HSE06 gives a Ge–C defect pair (Ge_Ga–C_O) in β-gallium(III) oxide (charge 0, spin 1/2, on the Ga site with 4 O at a mean 1.84 Å and the O site with 3 Ga at a mean 1.87 Å, about C1 symmetry, nucleus: Ga with 1 C at 1.93 Å and 5 O at 1.97 to 2.20 Å, 1.93 Å from the atom with the most spin) a ⁶⁹Ga quadrupolar coupling constant CQ of -53.1 MHz, a nuclear quadrupole coupling asymmetry η of 0.38, a net unpaired spin inside the atomic Voronoi polyhedron of 0.002 electrons, a spin-up minus spin-down s occupation in the atom's PAW sphere of -0.010 electrons, an integrated p spin density inside the atomic PAW sphere of -0.004 electrons and an integrated d spin density inside the atomic PAW sphere of 0.007 electrons.
PBEsol on HSE06 geometries gives a Sc–As defect pair (Sc_Ga–As_N) in wurtzite gallium(III) nitride (P63mc) (charge +2, spin 1, about Cs symmetry, nucleus: Ga with 4 N at 1.95 to 1.96 Å, 3.51 Å from the atom with the most spin) a ⁶⁹Ga quadrupolar coupling constant CQ of -2.25 MHz and a net unpaired spin inside the atomic Voronoi polyhedron of 0.001 electrons.